Calculated properties

r2SCAN+U predicts that Sr2CrO4 (Pna21) has an electrons per atom (filled shells, Cr 3d) of 4.0, a band centre from the valence band top (filled shells, Cr 3d) of -3.68 eV, an electrons per atom (filled shells, O 2p) of 5.1 and a band centre from the valence band top (filled shells, O 2p) of -3.55 eV.

r2SCAN+rVV10 predicts that C5H4CuN3O (Pnma) has a net moment of 0.0 μB/atom.

r2SCAN shifted to the HSE06 gap predicts that Ba2Ce3O8 (C2/m) has a refractive index at long wavelengths of 1.94, an electronic permittivity of 3.78, a refractive index at 589 nm of 1.99, a birefringence at long wavelengths of 0.146, a birefringence at 589 nm of 0.166 and a Abbe number of 25.

r²SCAN gives TiCr5P3 (P21/m) a net moment of 0.0 μB/atom.

r2SCAN+U gives MgAlCrO4 (Imma) a shear modulus of 93.6 GPa, a Young's modulus of 242 GPa, a Poisson ratio of 0.29, a density of 4.00 g/cm³, a hydrostatic bulk modulus of 193 GPa and a universal anisotropy index of 0.75.

r²SCAN predicts that V3W13 (Amm2) has an absorption of a small sphere in water (400 to 700 nm) of 11 μm²/μm³ and an absorption of a small sphere in water (700 to 1350 nm) of 4.2 μm²/μm³.

r²SCAN gives MgTiPt2Sb2 (I-42d) a mean Bader basin volume (Mg) of 6.0 Å³, a mean Bader basin volume (Ti) of 10.9 Å³, a mean Bader basin volume (Pt) of 27.0 Å³ and a mean Bader basin volume (Sb) of 25.4 Å³.

r2SCAN+rVV10 predicts that C13H14N2O5S (P-1) has an electron mass (at 14° from [101]) of 6.7 m_e and an electron mass (at 8° from b) of 42 m_e.

r²SCAN gives Nb2MoRh (P4/mmm) an absorption of a small sphere in water (400 to 700 nm) of 9.3 μm²/μm³ and an absorption of a small sphere in water (700 to 1350 nm) of 2.9 μm²/μm³.

r2SCAN shifted to the HSE06 gap gives LiZrSbS4 (Imma) a refractive index at long wavelengths of 3.05, an electronic permittivity of 9.28, a refractive index at 589 nm of 3.85, a birefringence at long wavelengths of 0.186, a birefringence at 589 nm of 0.935 and an onset of direct absorption at 1 per μm of 1.70 eV.

r²SCAN predicts that Sr2AlRuO6 (R-3m) has an energy of formation of -2.6 eV/atom.

r²SCAN predicts that MgHf5N6 (C2/m) (remark: metallic, and in good metals electrons carry most of the heat) has an electronic thermal conductivity by Wiedemann Franz at 300 K of 33 W/(m K), a bulk over shear modulus of 1.45, a longitudinal sound speed of 6.41 km/s, a transverse sound speed of 3.84 km/s, a mean sound speed of 4.25 km/s, a Debye temperature of 563 K and a minimum lattice thermal conductivity of 1.6 W/(m K).

r²SCAN predicts that Sr2Au4Ge3Sb (P-4m2) has a width of hyperbolic range of 0.00 eV and a mean interband ε2 from 800 to 2500 nm of 34.

r²SCAN predicts that BaNi5Si3 (Cmcm) has an absorption of a small sphere in water (400 to 700 nm) of 22 μm²/μm³ and an absorption of a small sphere in water (700 to 1350 nm) of 5.3 μm²/μm³.

r²SCAN predicts that Gd4VO4Se4 (C2/m) has a volume of 19 Å³/atom.

r²SCAN predicts that Tb2Ni12As7 (P-6) has a resistivity times mean free path along worst axis of 51.5 ×10⁻¹⁶ Ω m².

r²SCAN predicts that La2TaN3 (C2/c) has a states at Fermi level with spin-orbit coupling of 0.16 per eV per atom and a cohesive energy with spin-orbit coupling of 6.44 eV/atom.

r²SCAN gives Pd5Sb2 (P63cm) a states at the Fermi level per eV per atom of its element (Pd 4d) of 0.22, a states at the Fermi level per eV per atom of its element (Sb 5s) of 0.060 and a states at the Fermi level per eV per atom of its element (Sb 5p) of 0.38.

r²SCAN gives BaRhO2 (Cmcm) a mean Bader basin volume (Ba) of 24.0 Å³, a mean Bader basin volume (Rh) of 17.3 Å³ and a mean Bader basin volume (O) of 13.2 Å³.

HSE06 gives NaFeO3 (R-3) a calculated least direct gap of 2.73 eV.

r²SCAN predicts that NiRhP6 (C2/m) has a field gradient Vzz (Ni) of -2.22 ×10²¹ V/m², a field gradient's asymmetry (Ni) of 0.80, a quadrupole coupling size (Ni) of 8.71 MHz, a highest NQR line (Ni) of 4.79 MHz, a field gradient Vzz (Rh) of -2.29 ×10²¹ V/m² and a field gradient's asymmetry (Rh) of 0.13.

r2SCAN+rVV10 predicts that Ba2SnTeS5 (Cmc21) has an energy of formation of -1.3 eV/atom.

r2SCAN+rVV10 predicts that Rb4MgAs2 (R-3m) has a field gradient Vzz (Mg) of -5.61 ×10²¹ V/m², a field gradient's asymmetry (Mg) of 0.00, a quadrupole coupling size (Mg) of 27.0 MHz, a highest NQR line (Mg) of 8.10 MHz, a field gradient Vzz (As) of 3.30 ×10²¹ V/m² and a field gradient's asymmetry (As) of 0.00.

r²SCAN gives Y5InSn2 (I4/mcm) a states at Fermi level with spin-orbit coupling of 0.52 per eV per atom.